| crystal | theory | remark | migration barrier of the Cd interstitial or interstitialcy (along [001]) [eV] | migration barrier of the Cd interstitial or interstitialcy (along [1-20]) [eV] |
|---|---|---|---|---|
| GB diffusion of Cd in the Σ5 (210)[001] symmetric tilt GB of fcc Cu | RPBE | the same calculation in r2SCAN missed its lab check; may depend on the cell's width | 1.10 | 1.10 |